With r²SCAN, we obtain for an O atom (bonded to 1 In and 2 Ga; 3.59 Å from the defect) at interstitial H (charge -1; as a hydroxyl; nearest metals Zn at 2.3 Å, Ga at 2.3 Å, In at 2.5 Å, Ga at 2.8 Å and In at 2.8 Å) in amorphous InGaZnO4 quenched at 3 K/ps (remark: not checked against measurements; a learned potential made the glass; it may ionize in a larger cell; metals trap two of the electrons, and in HSE06 such forms are almost never as stable as charge +1; without the cell's charged background, about 0.2 eV higher per unit of positive charge; with the core hole its sign may differ) an initial-state oxygen 1s core-electron binding energy minus its mean value in the film without defects of 0.16 eV and a ΔEB(O 1s, initial state) with respect to the same site in the defect-free cell of 0.03 eV.